hexagonal WO3 [P6/mmm] | r2SCAN | bulk modulus: 193 GPa [experiment: WO3 (P21/c): bulk modulus = 27 GPa]
Cs2SiP2 [Ibam] | r2SCAN and r2SCAN+rVV10 | electronic permittivity: 5.20 | ionic permittivity: 3.93 | refractive index: 2.28 | birefringence: 0.443 | reflectance below the gap: 0.152 | electronic polarisability: 22.5 Å³ per formula unit
L21 Ni2HfGa | PBEsol with spin–orbit coupling | resistivity at 300 K: 58.0 μΩ cm
B2SO6 [Ibam], T/K = 600 | r2SCAN | cubic forces at classical thermal displacements percent of harmonic: 17 | four phonon percent of heat carrying phonons scattering: 25 | tunnelling percent of conductivity: 26
chalcopyrite ZnSiP2 [I-42d], hole carriers | r2SCAN with spin–orbit coupling | highest power factor over relaxation time (with a coefficient of at least 100 microvolt per K, 300 K): 16 ×10¹⁰ W/(m K² s)
Ba2MnV2O8(OH) [P21/m] | r2SCAN+U (remark: has imaginary modes; without LO-TO splitting) | highest zone-center phonon: 3040 cm-1
sinoite (Si2ON2), hole carriers | HSE06 with spin–orbit coupling | Seebeck coefficient at 600 K (doping 1e+18 per cm³): 730 μV/K | Seebeck coefficient at 600 K (doping 1e+19 per cm³): 532 μV/K | Seebeck coefficient at 600 K (doping 1e+20 per cm³): 337 μV/K | Seebeck coefficient at 600 K (doping 1e+21 per cm³): 160 μV/K
As2Te5 [C2/m], hole carriers | r2SCAN with spin–orbit coupling (remark: The undoped crystal's own electrons and holes change the coefficient by 10 μV/K or more up to 10²⁰ per cm³ at 300 K, up to 10²⁰ at 600 K and up to 10²¹ at 900 K, and the second set's often at heavier doping and lower temperature too. Those values, of which some even have their sign reversed, hang on the overlap, and on giving electrons and holes the same relaxation time. r2SCAN can close a real gap. HSE06 gives these bands no gap) | highest power factor over relaxation time (300 K): 7.7 ×10¹⁰ W/(m K² s) | highest power factor over relaxation time (600 K): 19 ×10¹⁰ W/(m K² s) | highest power factor over relaxation time (900 K): 24 ×10¹⁰ W/(m K² s)
BaTe2 [Pnma], hole carriers | HSE06 with spin–orbit coupling | Seebeck coefficient at 600 K (doping 1e+18 per cm³): 621 μV/K | Seebeck coefficient at 600 K (doping 1e+19 per cm³): 446 μV/K | Seebeck coefficient at 600 K (doping 1e+20 per cm³): 251 μV/K | Seebeck coefficient at 600 K (doping 1e+21 per cm³): 77 μV/K
Pr3Si2O7Cl3 [P21] | r2SCAN | elastic constant (C46): 2.6 GPa
BaAsF [Cmcm], hole carriers | HSE06 with spin–orbit coupling | Seebeck coefficient at 900 K (doping 1e+18 per cm³): 0 μV/K | Seebeck coefficient at 900 K (doping 1e+19 per cm³): 0 μV/K | Seebeck coefficient at 900 K (doping 1e+20 per cm³): 0 μV/K | Seebeck coefficient at 900 K (doping 1e+21 per cm³): -2 μV/K
LiNbO2 [R3m] | r2SCAN | band gap's slope at 300 K: -0.52 meV/K | band gap's zero point shift: -290 meV | band gap's shift at 300 K: -378 meV | band gap's change from 0 to 300 K: -88 meV | mean electronic permittivity: 8.20
MnSe2O5 [C2/c] | HSE06 | electronic permittivity: 3.47 | refractive index: 1.86 | birefringence: 0.250 | reflectance below the gap: 0.091 | electronic polarisability: 12.3 Å³ per formula unit
MgMnIn4S8 [R3m], at 300 K | r2SCAN | frequency below which heat is carried (50%): 31 cm-1 | frequency below which heat is carried (90%): 74 cm-1
Ag2SiS3 [Cc] | r2SCAN | largest clamped film e31f: 0.56 C/m² | largest harvesting figure: 3.7 GPa
Y4Ti3O12 [P-1], holes | HSE06 with spin–orbit coupling | Seebeck coefficient at 600 K (doping 1e+18 per cm³): 729 μV/K | Seebeck coefficient at 600 K (doping 1e+19 per cm³): 530 μV/K | Seebeck coefficient at 600 K (doping 1e+20 per cm³): 332 μV/K | Seebeck coefficient at 600 K (doping 1e+21 per cm³): 137 μV/K